First-principles data

formula	case	functional	work function [eV]
AuBi	film with its surfaces parallel to the (10-10) planes, about 12 Å thick, with Pb for the outermost Bi	BEEF-vdW	4.01